Calculated properties

Compound, Symmetry, System, Theory, Result
H4SnN2F2, C2/m, "sheet, 1 layer", rev-vdW-DF2, formation energy -0.97 eV per atom
monoclinic Al₅GaPSb₄As, Pm, -, DFT-PBE, density 4.046 g/cm³; mean distance to the nearest neighbour 2.546 Å; lattice constant a 7.377 Å; lattice constant b 4.257 Å; lattice constant c 10.42 Å; β of the conventional cell 90.00 °
MnFeNi2, Pmmm, -, PET-OMat-S (machine-learned potential), bulk modulus 129 GPa
trigonal Ga₂YN₃, P3m1, "neutral vacant yttrium site (VY), supercell of 24 atoms", DFT-PBEsol, net spin moment of the cell 1 μB; largest spin moment on one atom 0.426 μB